DFT results

Crystal  Symmetry  Case  Theory  Remark  Result
Ag segregated at the Σ7 (321)[-111] symmetric tilt grain boundary in fcc Rh  -  Rh substitutional site, 1.4 Å off the boundary plane, 1 solute/0.81 nm²  r2SCAN  this method missed its lab check  segregation energy relative to a substitutional site in bulk Rh (negative = favorable segregation) -0.30 eV
In2O3 (amorphous)  -  In atom (bonded to 6 O at 2.09 to 2.34 Å), defect-free, melt-quenched sample 6  r2SCAN  such values missed their lab check, which had only other elements; a learned potential made the glass  QCC C_Q for In-115 162 MHz; quadrupolar asymmetry parameter ηQ 0.70
gold  Fm-3m  suspended (111)-oriented film, 1.19 nm in thickness,, 5 layers of atoms, upper face decorated with ordered fluorine adatoms (6.8 nm⁻²), J ∥ [10-1], T = 300 K  PBEsol on rescaled r2SCAN geometries  not checked against measurements  ballistic conductance per unit width for a Fermi level shift of -0.2 eV 9.64 G₀/nm; ballistic conductance per unit width for a Fermi level shift of -0.1 eV 9.62 G₀/nm; ballistic conductance per unit width for a Fermi level shift of +0.1 eV 9.95 G₀/nm; ballistic conductance per unit width for a Fermi level shift of +0.2 eV 9.96 G₀/nm
F-43m phase of InP with Hg-for-In substitution at 6.25% of the In positions (doping level 1.2×10²¹ cm⁻³)  -  regular array of uncharged dopant atoms, r2SCAN+rVV10-optimized cell of the undoped host, spin-orbit effects omitted  TASK on r2SCAN geometries  not checked against measurements  Fermi level position below the valence band maximum of the undoped host at the same hole concentration with a jellium background 0.283 eV
hafnium silicate  I41/amd  Co_Hf, charge -1, spin 2, about C2v symmetry, nucleus: O with 1 Si at 1.62 Å, 1 Hf at 2.10 Å and 1 Co at 2.12 Å, 2.12 Å from the atom with the most spin, mean of 2 alike  HSE06  -  p contribution to the site's PAW-sphere spin magnetisation 0.107 electrons
β-gallium oxide  C2/m  C_O-S_O pair, charge +1, spin 1/2, on the O site with 3 Ga at a mean 1.91 Å and the O site with 3 Ga at a mean 1.91 Å, about C1 symmetry, nucleus: Ga with 5 O at 1.92 to 2.09 Å and 1 S at 2.35 Å, 3.32 Å from the atom with the most spin  r2SCAN on HSE06 geometries  this charge is never the stable one; the isotropic part lacks core polarization; in a test radical the isotropic part was over 25% off the all-electron value  Fermi contact term for ⁶⁹Ga 52.7 MHz; b(⁶⁹Ga) (axial hf term, A∥ = a + 2b) 3.32 MHz
amorphous In-Ga-Zn-O (In:Ga:Zn = 3:2:1)  -  O atom (bonded to 3 In and 1 Zn; 3.05 Å from the defect) at interstitial H (charge -1; as H on metal; nearest metals Zn at 1.7 Å, In at 1.8 Å, In at 2.6 Å, In at 3.3 Å and Ga at 3.7 Å)  r2SCAN  such values missed their lab check; a learned potential made the glass; usually not the lowest form at this charge  NQCC C_Q for ¹⁷O -1.05 MHz; quadrupolar asymmetry parameter ηQ 0.84
MoBr4* → MoBr3* + Br* on Mo3Si(110), Si-terminated, 3.7 N(CH3)2 nm⁻² precoverage  -  lateral cell area: 1.35 nm²  harmonic transition-state theory on optB88-vdW//rev-vdW-DF2  the same calculation in rev-vdW-DF2 missed its lab check on clean surfaces' barriers; the layer rearranges into a higher form than its reference, and a lower one may exist; the search may have missed a lower arrangement of the layer; may be too fast, as any rise to the separated fragments isn't counted  200 °C forward rate constant, log10(k/s⁻¹) 9.7; 300 °C forward rate constant, log10(k/s⁻¹) 10.2; 400 °C forward rate constant, log10(k/s⁻¹) 10.5
low-density a-InGaZnO4 (ρ = 5.24 g/cm³)  -  O atom (bonded to 2 In, 1 Ga and 1 Zn; 2.93 Å from the defect) at an O vacancy (charge +2; the missing O was bonded to 1 In, 1 Ga and 1 Zn; nearest metals Ga at 2.4 Å, In at 2.5 Å, Zn at 2.6 Å, Ga at 2.8 Å and Zn at 3.3 Å)  HSE06 on r2SCAN geometries  such values missed their lab check; a learned potential made the glass  NQCC C_Q for ¹⁷O 3.14 MHz
zirconium disilicide  Cmcm  Sb solute, chemical potentials bounded by the elemental phases or spontaneous vacancy formation, competing compounds not considered  PBEsol on r2SCAN geometries  not checked against measurements  Zr-rich equilibrium activation enthalpy of interstitial diffusion, with its most stable site as the zero of energy 6.41 eV; Si-rich equilibrium activation enthalpy of interstitial diffusion, with its most stable site as the zero of energy 5.27 eV
α-Al2O3(0001) fluorinated with 5.1 nm⁻² terminal F and 5.1 nm⁻² bridging F  -  recoil ejection of AlF from the surface, E_kick = 33.07 eV away from the surface along its normal, on AlF as a whole incl. bridging ligands, single run, 5 Al-O and 2 F-Al anchoring bonds, Al 3.24 Å below the topmost atom, 1.37 nm² cell, 0 K  r2SCAN molecular dynamics  -  PE gain (t = 4.61 fs) 2.55 eV; PE gain (t = 9.43 fs) 5.50 eV; PE gain (t = 13.72 fs) 7.30 eV; PE gain (t = 19.09 fs) 8.26 eV; PE gain (t = 24.79 fs) 9.13 eV; PE gain (t = 31.21 fs) 10.20 eV
tungsten film growth reaction WCl6(g) + 6 SiH(CH3)3(g) → W(s) + 6 SiCl(CH3)3(g) + 3 H2(g)  -  -  r2SCAN+rVV10//rev-vdW-DF2  this method missed its lab check, putting depositions too far uphill  ΔE_elec of reaction -5.30 eV; Gibbs free energy of reaction at 200 °C and 1 bar partial pressure of each gas -6.46 eV; Gibbs free energy of reaction at 300 °C and 1 bar partial pressure of each gas -6.68 eV; Gibbs free energy of reaction at 400 °C and 1 bar partial pressure of each gas -6.90 eV
amorphous Al2O3/amorphous SiO2 heterostructure  -  O atom (bonded to 3 Al at 1.77 to 1.85 Å; 2.0 Å from the defect's centre; 1.6 Å into the amorphous Al2O3 from the interface) at an O vacancy with added 2 H (charge +2; 3.0 Å into the amorphous Al2O3 from the interface) in a stack  HSE06  one small model of the interface  ground-state IAO charge of O -0.90 e
SiHN(CH3)2* → N(CH3)2* + SiH* on the Ni/Si-terminated NiSi(010) surface (b < a < c)  -  -  RPBE//rev-vdW-DF2  not checked against measurements  ΔE_rxn (species adsorbed separately) 0.16 eV
NH3-assisted aqueous hydrolysis of the Si-O bond in Si(OH)2-O of the strained-SiO2 ring model Si(OH)2O(SiH2O)  -  microsolvated by 3 extra waters, 1 mol/L etchant, associative route  ωB97M-V/SMD//B3LYP-D4  this method missed its lab check  Gibbs free energy of association of the separated reactants into the reactant complex at 25 °C 6.9 kJ/mol; G_rel of the Si–O bond-forming, H-transfer transition state TS1 (25 °C, zero at separated reactants) 22.5 kJ/mol; ΔG(separated reactants → intermediate adduct) at 25 °C -26.4 kJ/mol; ΔG_TS2 relative to the free reactants (Si-O breaking, T = 25 °C) -19.3 kJ/mol; product-complex free energy at 25 °C, referenced to the free reactants -79.3 kJ/mol
O_i in the interfacial region of HfO2 on Si(001)  -  7.1 Å into the amorphous HfO2 from interface 2, the lower (001) face of Si against HfO2, bonded to 2 Hf + 1 O at charge 0, bonded to 3 Hf at charge -2  r2SCAN  one site in one model; one charge is only metastable; includes a wider rearrangement of the stack; not converged with the cell's size; its depth differs with its charge; the same calculation in HSE06 missed its lab check  thermodynamic charge-state transition energy (0/-2) from the top of the silicon valence band -1.45 eV